At the r2SCAN on r2SCAN+rVV10 geometries level, a surface Ge atom (bonded to H and 3 Ge; level with the surface's top heavy atom; one of 12 alike) of hydrogen-passivated Ge(110) surface with one H per outermost Ge atom shows a Bader charge of Ge (ground state) of 0.30 e and a Bader charge of Ge (with the core hole, counting its charge) of 0.01 e.
According to r²SCAN, Ge on Ta's site in TaC (Fm-3m) has a Bader charge of Ge of 1.38 e, a magnetic moment of Ge of 0.0 μB, a relaxation volume of 0.5 Å³ and a shortest Ge-C distance of 2.19 Å.
According to r²SCAN, an extra Ge atom in fluorosilicate glass (SiOF) with 7% F (charge 0, mean over cells' lowest sites) (remark: the glass is a bond-switching model) has a Bader charge of Ge of 0.88 e and a net spin moment of 0 μB.
According to r²SCAN, an added Ge atom in a-SiN:H (H content 20 at.%) (charge +2, mean over cells' lowest sites) (remark: the glass is a bond-switching model; the guest binds to a flaw of the glass in some cells) has a Bader charge of Ge of 1.17 e and a net spin moment of 0 μB.
At the r²SCAN level, Ge on Ni's site at the antiphase boundary on (112) in NiAl (Pm-3m) (with a shift of 1/2[11-1]) shows a Bader charge of Ge (on the site nearest the fault plane) of -1.17 e, a distance from Ge to its nearest atom (on the site nearest the fault plane) of 2.365 Å, a Bader charge of Ge (far from the fault) of -1.65 e, a distance from Ge to its nearest atom (far from the fault) of 2.574 Å and a relaxation volume (far from the fault) of 7.3 Å³.
According to r²SCAN, Ge on W's site at the coherent twin boundary on (112) in cubic W (No. 229) has a Bader charge of Ge (on the site nearest the fault plane) of -0.42 e, a distance from Ge to its nearest atom (on the site nearest the fault plane) of 2.765 Å, a Bader charge of Ge (far from the fault) of -0.43 e, a distance from Ge to its nearest atom (far from the fault) of 2.766 Å and a relaxation volume (far from the fault) of -1.5 Å³.
At the r2SCAN on r2SCAN+rVV10 geometries level, a Ge atom (bonded to 4 H, and to 2 Si and 2 Ti of the surface) of intact adsorbed GeH4 on clean C54-TiSi2(001) (coverage 0.64 per nm²) (remark: the thin slab distorts; the surface is metastable, as it has a lower form; partly dissociated, with a bond stretched by over 18%; at best metastable, as a reacted form is lower) shows a Bader charge of Ge (ground state) of 0.96 e, a Bader charge of Ge (with the core hole, counting its charge) of 0.83 e and an adsorbate's gain of Bader electrons with the core hole (which overstates the charge transfer) of 0.87.
At the r²SCAN level, a nearest-neighbor N_O–V_O pair in rutile GeO2 (No. 136) (charge -1) shows a Bader charge of Ge (one atom 1.5 Å from the defect's centre) of 2.38 e, a Bader charge of O (one atom 2.2 Å from the defect's centre) of -1.30 e, a Bader charge of Ge (one atom 2.2 Å from the defect's centre) of 2.01 e, a Bader charge of Ge (one atom 2.4 Å from the defect's centre) of 2.50 e, a Bader charge of O (one atom 2.4 Å from the defect's centre) of -1.30 e and a Bader charge of O (one atom 2.5 Å from the defect's centre) of -1.28 e.
According to r2SCAN (VASP), Ge on C's site at the triple Shockley stacking fault (5,3) on (0001) in SiC (P63mc) (4H polytype, Zhdanov numbers counted towards the Si face, charge 0) has a Bader charge of Ge (on the site nearest the fault plane) of -1.9 e, a shortest Ge-Si distance (on the site nearest the fault plane) of 2.163 Å, a displacement of Ge off its site (on the site nearest the fault plane) of 0.02 Å, a Bader charge of Ge (far from the fault) of -1.9 e, a shortest Ge-Si distance (far from the fault) of 2.163 Å and a displacement of Ge off its site (far from the fault) of 0.02 Å.
At the r²SCAN level, a nearest-neighbor V_Si–H_i pair in zinc blende Si0.5Ge0.5 (No. 216) (an ordered alloy, charge +1, atom: Ge with 3 Si at 2.38 to 2.42 Å, 2.3 Å from the defect) (remark: leaves out electrons in basins with no nucleus) shows a Bader charge of Ge (ground state) of -0.24 e.
According to r²SCAN, a nearest-neighbor F_O–Ge_Si pair in α-quartz SiO2 (No. 154) (charge +1, atom: Ge with 3 O at 1.69 to 1.70 Å and 1 F at 1.95 Å, part of the defect) has a Bader charge of Ge (ground state) of 2.56 e.
At the r²SCAN level, an Ge atom dissolved interstitially in amorphous Ta4N5 (relaxed from the largest voids, mean over sites) (remark: a learned potential made the glass) shows a Bader charge of Ge (at rest) of -0.21 e, a Bader volume of Ge (at rest) of 18.3 Å³, a magnetic moment of Ge (at rest) of 0.0 μB and a distance from Ge to its nearest atom (at rest) of 2.16 Å.
At the r²SCAN level, Ge on Cu's site in CuAl2 (I4/mcm) shows a Bader charge of Ge of -1.92 e, a magnetic moment of Ge of 0.0 μB, a relaxation volume of 8.3 Å³, a shortest Ge-Cu distance of 2.39 Å and a shortest Ge-Al distance of 2.69 Å.
At the r²SCAN level, Ge on Cu's site at the top of the slip by 1/6[11-2] on (111) in cubic Cu (No. 225) shows a Bader charge of Ge (on the site nearest the fault plane) of -0.04 e, a distance from Ge to its nearest atom (on the site nearest the fault plane) of 2.492 Å, a Bader charge of Ge (far from the fault) of -0.04 e, a distance from Ge to its nearest atom (far from the fault) of 2.548 Å and a relaxation volume (far from the fault) of 3.6 Å³.